Task: estimate the PBEsol result for Sr₂LaRuO₆ (R-3, No. 148) (under biaxial strain of +3% in the (11-20) plane) (remark: doubtful: the gap is so narrow that the bands may be inverted).
Answer: hole mass (harmonic mean over directions) 2.835 m_e

Task: estimate the r²SCAN+D3(BJ) result for 6H-carborundum (P6₃mc, No. 186).
Answer: hole mass (harmonic mean over directions) 0.598 m_e
Experiment gives it a hole mass of 1 m_e (6H, p-type, Hall measurements).

Task: estimate the PBE+D3(BJ) result for ZnPb3O4 (I4mm) (remark: doubtful).
Answer: hole mass (harmonic mean over directions) 1.151 m_e

Q: What does PBE+D3(BJ) give for Mo₃WS₈ (Imm2, No. 44) (biaxially strained by +1.5% in the (010) plane, cell otherwise fixed)?
A: The hole mass (harmonic mean over directions) is 0.655 m_e, the energy relative to the unstrained cell is 6.478 meV/atom and the mean in-plane stress, positive in tension is 4.116 GPa.

Q: What does PBEsol give for half-Heusler ScPdSb (remark: doubtful: the gap is so narrow that the bands may be inverted)?
A: The hole mass (harmonic mean over directions) is 0.305 m_e.

Q: What does PBEsol give for LaBi₂O₄Cl (P4/mmm, No. 123) (applied [110]–[001] shear of +2.25%)?
A: The hole mass (harmonic mean over directions) is 0.996 m_e, the energy relative to the unstrained cell is 0.310 meV/atom and the shear stress is 0.285 GPa.

Q: What does PBE give for ZrTi5N4O6 (Cm) (-0.5% biaxial strain in the (001) plane)?
A: The hole mass (harmonic mean over directions) is 0.893 m_e, the energy relative to the unstrained cell is 0.854 meV/atom and the mean in-plane stress, positive in tension is -1.895 GPa.

Q: What does PBEsol give for InGaAl₂Sb₄ (Cm, No. 8)?
A: The hole mass (harmonic mean over directions) is 0.081 m_e.